hybrid DFT (HSE06) predicts that Hf replacing Al in α-Al₂O₃ (R-3c, no. 167) (defect charge 0, electron spin 1/2, point symmetry ~C3) has a net spin on all the Al atoms of 0.05 electrons, a net spin on all the Hf atoms of 0.62 electrons and a net spin on all the O atoms of 0.33 electrons.

hybrid DFT (HSE06) gives O on N's site next to a vacancy of N in wurtzite AlN (P63mc) (charge -1, spin 1/2, about Cs symmetry) a net spin on all the Al atoms of 0.72 electrons, a net spin on all the N atoms of 0.27 electrons and a net spin on all the O atoms of 0.01 electrons.